the (001) MoNbZr4C2N2 surface [Pmma] was studied in r2SCAN, where its work function equals 2.40 eV.